formula  system  theory  remark  result
amorphous InGaZnO4 of low density (5.53 g/cm³)  O atom (bonded to 3 Ga and 1 Zn; 3.90 Å from the defect) at interstitial H (charge +1; as a hydroxyl; nearest metals Zn at 2.3 Å, Zn at 2.4 Å, In at 2.5 Å, Ga at 2.7 Å and Ga at 3.4 Å)  HSE06 on r2SCAN geometries  such values missed their lab check; a learned potential made the glass  ¹⁷O quadrupole coupling constant (C_Q) 2.89 MHz
amorphous In-Ga-Zn oxide (In:Ga:Zn = 2:1:1)  O atom (bonded to 3 In and 1 Zn; 3.88 Å from the defect) at an O vacancy (charge +2; the missing O was bonded to 2 In and 2 Zn; nearest metals Zn at 2.2 Å, Zn at 2.4 Å, In at 2.5 Å, In at 2.7 Å and Ga at 2.9 Å)  HSE06 on r2SCAN geometries  such values missed their lab check; a learned potential made the glass; includes a lasting rearrangement of the glass  ¹⁷O quadrupole coupling constant (C_Q) 1.66 MHz
amorphous ternary oxide containing indium and gallium in a mole ratio of 3 to 1  O atom (bonded to 2 In and 1 Ga at 1.91 to 2.15 Å), defect-free, quenched sample 1  HSE06 on r2SCAN geometries  such values missed their lab check; a learned potential made the glass  ¹⁷O quadrupole coupling constant (C_Q) -4.47 MHz
amorphous Ga2O3  O atom (bonded to 3 Ga at 1.84 to 2.06 Å), defect-free, quenched sample 3  r2SCAN with semicore states  such values missed their lab check; a learned potential made the glass  ¹⁷O quadrupole coupling constant (C_Q) 5.81 MHz
amorphous In-Ga-Zn oxide (In:Ga:Zn = 3:1:1)  O atom (bonded to 2 In and 2 Ga; 3.59 Å from the defect) at an O vacancy (charge +2; the missing O was bonded to 2 In and 2 Zn; nearest metals Zn at 2.2 Å, In at 2.4 Å, In at 2.5 Å, Zn at 2.7 Å and Ga at 3.4 Å)  r2SCAN  such values missed their lab check; a learned potential made the glass  ¹⁷O quadrupole coupling constant (C_Q) 4.92 MHz; electric field gradient asymmetry parameter 0.32
amorphous multicomponent oxide with In, Ga and Zn cations in a mole ratio of 2:1:2  O atom (bonded to 2 In and 1 Zn; 3.11 Å from the defect) at an O vacancy (charge 0; the missing O was bonded to 1 In, 1 Ga and 1 Zn; nearest metals Zn at 1.7 Å, In at 1.8 Å, Ga at 2.4 Å, Zn at 2.9 Å and In at 3.2 Å)  LAK on r2SCAN geometries  such values missed their lab check; a learned potential made the glass  ¹⁷O quadrupole coupling constant (C_Q) 3.46 MHz
amorphous multicomponent oxide with In, Ga and Zn cations in a mole ratio of 3:2:1  O atom (bonded to 1 In and 2 Ga at 1.81 to 2.16 Å), defect-free, quenched sample 1  r2SCAN  such values missed their lab check; a learned potential made the glass; the sign means little, as η is near 1  ¹⁷O quadrupole coupling constant (C_Q) -4.00 MHz; electric field gradient asymmetry parameter 0.96
amorphous In-Ga-Zn oxide (In:Ga:Zn = 4:1:1)  O atom (bonded to 3 In and 1 Zn at 1.97 to 2.43 Å), defect-free, quenched sample 1  r2SCAN with semicore states  such values missed their lab check; a learned potential made the glass  ¹⁷O quadrupole coupling constant (C_Q) 1.47 MHz